Computed values

r2SCAN run on ScFe₄P₁₂ (Im-3) finished: V/N = 13.5 Å^3/atom
r2SCAN+U run on NaCrZrF₇ (C2/m) finished: density = 3.60 g/cm³, E_compound − E_competing phases = 56 meV per atom
r2SCAN run on LaRu₂Ge₂ (I4/mmm) finished: density = 8.58 g/cm³, E_compound − E_competing phases = -133 meV per atom, atomization energy per atom = 5.59 eV atom⁻¹, density of states at the Fermi energy = 0.38 per eV per atom
r2SCAN run on AgCuFe₂Te₄ (Pm) finished: density = 5.92 g/cm³, E_compound − E_competing phases = 64 meV per atom, atomization energy per atom = 3.21 eV atom⁻¹
r2SCAN+rVV10 run on Rb₉Cr₂P₄H₅ (C2/m) finished: density = 2.94 g/cm³, atomization energy per atom = 2.39 eV atom⁻¹
r2SCAN run on HgPd₂F₆ (Pmn2₁) finished: density = 6.50 g/cm³, E_compound − E_competing phases = 51 meV per atom, atomization energy per atom = 2.98 eV atom⁻¹
an optimally tuned hybrid (PBE-based) run on TlSrIO₆ (P-6c2) finished: tuned short-range exact-exchange admixture = 25.8 %, Wannier spread Ω of the orbital used for tuning = 3.00 Å²
r2SCAN run on LiCrS (F-43m) finished: density = 3.15 g/cm³, E_compound − E_competing phases = 316 meV per atom, atomization energy per atom = 3.44 eV atom⁻¹
r2SCAN run on NiPtTe₂ (R-3m) finished: V/N = 22.0 Å^3/atom
PBE run on IrPtSi (F-43m) finished: elastic shear modulus = 90 GPa, modulus of elasticity = 240 GPa
r2SCAN run on Ti7Al (P-6m2) finished: density = 4.42 g/cm³, E_compound − E_competing phases = 42 meV per atom, atomization energy per atom = 4.65 eV atom⁻¹, density of states at the Fermi energy = 0.79 per eV per atom
r2SCAN+rVV10 run on copper dichloride (I-42d) finished: elastic shear modulus = 10 GPa, modulus of elasticity = 24 GPa